First-principles data

## clean (001)-oriented C54 TiSi2 surface, surface Ti atom (bonded to 8 Si, and to Cl and Mo of the adsorbate; level with the adsorbate-free surface's top heavy atom; one of 2 alike) beside reacted MoCl5 (split into Cl3Mo (on Si and Ti) and 2 × Cl (on Ti)), adsorbed at a surface density of 0.64 × 10¹⁴ per cm²
RPBE ΔSCF on r2SCAN+rVV10 geometries results
remark: its lab check passed, but had no case like this; the thin slab distorts; the surface is metastable, as it has a lower form; may be in another magnetic state; other products may be lower; may include a change of magnetic state
core-level Ti 2p3/2 binding-energy shift (relative to the substrate's own line): 0.49 eV

## clean TiN(100), surface Ti atom (bonded to H and 5 N, and to Si of the adsorbate; 0.1 Å below the adsorbate-free surface's top heavy atom) beside the adsorbed product of the step SiH4 → SiH3* + H*, adsorbed at a surface density of 0.86 × 10¹⁴ per cm²
RPBE ΔSCF on r2SCAN+rVV10 geometries results
remark: its lab check passed, but had no case like this; the program warned about the relaxation's electronic state; the product may have lower forms
core-level Ti 2p3/2 binding-energy shift (relative to the substrate's own line): 0.12 eV

## clean rutile-TiO2(110) slab, surface Ti atom (bonded to 5 O, and to N of the adsorbate; 0.7 Å below the adsorbate-free surface's top heavy atom) beside the adsorbed product of the step SiH3(NiPr2) → SiH3* + NiPr2*, adsorbed at a surface density of 0.87 × 10¹⁴ per cm²
PBEsol ΔSCF on r2SCAN+rVV10 geometries results
remark: its lab check passed, but had no case like this; the product may have lower forms; less sure for a transition metal in a compound
core-level Ti 2p3/2 binding-energy shift (relative to the substrate's own line): -0.52 eV